Computed values

Zn3W3O8 (space group R-3m)
functional: r²SCAN
volume: 11.1 Å3/atom

IrSiP (space group Pmn21)
functional: r²SCAN
calculated band gap Eg: 0.11 eV

Cu3Fe2IrO6 (space group C2/m)
functional: r²SCAN
site magnetic moment (max.): 3.87 Bohr magnetons
μ0M: 0.00 T
energetic preference for ferromagnetism over the lowest-lying alternative ordering: -8 meV per magnetic atom

Cs6Ag3Ta2SbTe8Se4 (space group Fddd)
functional: r2SCAN+rVV10
volume: 38.2 Å3/atom

β-vanadyl phosphate
functional: r²SCAN
K0: 51 GPa

Au5RuSb5BrF36 (space group P-1)
functional: r2SCAN+rVV10
K0: 22 GPa

Sc5SbSe4 (space group Immm)
functional: r²SCAN
magnetic moment per atom: 0.00 μ_B/atom

K5Mo2O8(OH)·H2O (space group P21/m)
functional: r²SCAN
magnetic moment per atom: 0.00 μ_B/atom

TiSn4Ge3O12 (space group R-3)
functional: DD-RSH-CAM with spin-orbit coupling
calculated band gap Eg: 3.82 eV

MoOsAlSi2 (space group I4mm)
functional: r²SCAN
formation energy: -0.41 eV/atom

AgBi12In19O48 (space group P-1)
functional: r2SCANh
formation energy: -1.46 eV/atom

MoSiN3H(11-20) surface (space group R3m)
functional: r2SCAN+D4
surface energy σ: 3.11 J/m²

Ni6Pd5Ge6 (space group I4/mmm)
functional: r²SCAN
formation energy: -0.38 eV/atom

ordered ZnTe0.5S0.5(010) surface (space group Cm)
functional: r²SCAN
valence band maximum below the vacuum level: 5.77 eV

In2GaAlO6 (space group P-6m2)
functional: r²SCAN
shear modulus G: 90 GPa
E-modulus: 235 GPa

AgGa2O3(OH) (space group Pmn21)
functional: r²SCAN
magnetic moment per atom: 0.00 μ_B/atom